Computed values

[a collision-limit estimate on CCSD(T)//PBE0-D3(BJ)] gas-phase reaction [Hf(SH)4]2 → 2 Hf(SH)4 (remark: not checked against measurements): log10 of an upper bound on the high-pressure rate constant in s⁻¹ (200 °C) = 5.3, log10 of an upper bound on the high-pressure rate constant in s⁻¹ (300 °C) = 8.0, log10 of an upper bound on the high-pressure rate constant in s⁻¹ (400 °C) = 9.8
[a collision-limit estimate on r2SCAN-D4//PBE0-D3(BJ)] the gas-phase reaction ReO3Cl → ReO3 + Cl (remark: not checked against measurements): log10 of an upper bound on the high-pressure rate constant in s⁻¹ (200 °C) = -29.4, log10 of an upper bound on the high-pressure rate constant in s⁻¹ (300 °C) = -21.3, log10 of an upper bound on the high-pressure rate constant in s⁻¹ (400 °C) = -15.6